Calculated properties

monoclinic Pt1 Se4 Sn1 (C2/m), ultrathin sheet, N = 2 layers / optB88-vdW / hole eff. mass (directional harmonic avg.): 0.449 m₀
trigonal In1 Si1 Te3 (P-31m) / r²SCAN+D3(BJ) / hole eff. mass (directional harmonic avg.): 0.398 m₀
monoclinic H2 S3 Se1 V2 (Pm) / rev-vdW-DF2 / hole eff. mass (directional harmonic avg.): 2.212 m₀ / median optical transition energy: 3.353 eV / mixing enthalpy with respect to R3m VSe2H and R3m VS2H: -0.599 meV per atom
triclinic As1 Cu1 O2 (P-1), ultrathin sheet, N = 2 layers / r²SCAN+D3(BJ) / hole eff. mass (directional harmonic avg.): 1.368 m₀
monoclinic Ag3 Bi2 Cu1 O6 (Pc) / PBEsol (remark: doubtful) / hole eff. mass (directional harmonic avg.): 1.782 m₀
NbOBr2 (P-1), sheet, 1 layer / rev-vdW-DF2 (remark: doubtful) / hole eff. mass (directional harmonic avg.): 7.446 m₀
GeSe2 (P41212) / r2SCAN / hole eff. mass (directional harmonic avg.): 0.674 m₀
cubic Ge1 Mg4 O8 Si1 (F-43m) / AM05 / hole eff. mass (directional harmonic avg.): 2.150 m₀ / mixing enthalpy with respect to Fd-3m Mg2SiO4 and Fd-3m Mg2GeO4: 4.175 meV per atom
rhombohedral Ac1 Cs1 S2 (R3m) / PBEsol (remark: doubtful) / hole eff. mass (directional harmonic avg.): 1.946 m₀
SrCaMgPSb (Cmc21) / PBEsol / hole eff. mass (directional harmonic avg.): 0.439 m₀
trigonal Hg1 Se2 Te1 Zn2 (P3m1) / MS0 (remark: doubtful: the gap is so narrow that the bands may be inverted) / hole eff. mass (directional harmonic avg.): 0.077 m₀
K2TaNbO6 (Imm2) / PBEsol (remark: doubtful) / hole eff. mass (directional harmonic avg.): 1.465 m₀
orthorhombic Al1 In1 S1 Se1 (Pnma) / rev-vdW-DF2 / hole eff. mass (directional harmonic avg.): 0.470 m₀ / mixing enthalpy with respect to Pnma InAlS2 and Pnma InAlSe2: -16.20 meV per atom
monoclinic Cl5 F1 Rb3 Rh1 (Cm) / r2SCAN (remark: doubtful) / hole eff. mass (directional harmonic avg.): 5.693 m₀
monoclinic Al1 Ga3 O4 (C2) / r2SCAN (remark: doubtful) / hole eff. mass (directional harmonic avg.): 0.733 m₀
Cs2Bi2O5 (P1) / mTASK (remark: doubtful) / hole eff. mass (directional harmonic avg.): 1.282 m₀
HfTiSnS6 (Cm) / r2SCAN / hole eff. mass (directional harmonic avg.): 0.908 m₀
monoclinic K2 Li1 Na1 O4 Pb1 (Cm) / PBEsol (remark: doubtful) / hole eff. mass (directional harmonic avg.): 3.600 m₀
trigonal Br3 Cs1 K2 (P-3m1) / r2SCAN / hole eff. mass (directional harmonic avg.): 1.595 m₀
Cu2ZnGa2Se2S3 (Cm) / r2SCAN / hole eff. mass (directional harmonic avg.): 0.658 m₀ / median optical transition energy: 5.380 eV / mixing enthalpy with respect to Cm Cu2ZnGa2S5 and Cm Cu2ZnGa2Se5: 7.294 meV per atom
rhombohedral Cl1 H1 S1 Zr1 (R3m), ultrathin sheet, N = 2 layers / mBEEF / hole eff. mass (directional harmonic avg.): 0.643 m₀
trigonal Ca2 In2 S5 (P-3m1), ultrathin sheet, 1-layer-thick film / rVV10 / hole eff. mass (directional harmonic avg.): 0.493 m₀
trigonal Al1 La1 O6 W1 (P312) / r2SCAN (remark: doubtful) / hole eff. mass (directional harmonic avg.): 1.595 m₀
rhombohedral I6 Li2 Te1 (R-3) / MGGAC / hole eff. mass (directional harmonic avg.): 1.634 m₀